Simulation summary

| compound | symmetry | system | functional | remark | Eem for hole capture at q = +1 (vertical, if radiative) [eV] |
|---|---|---|---|---|---|
| beta-Ga2O3 | C2/m | Sb on Ga's site, on the Ga site with 6 O neighbours at a mean 2.00 Å, net spin 0 μB at charge +2 and 1 μB at charge +1 | r2SCAN meta-GGA | one charge is never the lowest (negative U); the host also self-traps holes; such energies were too low in their lab check | 1.64 |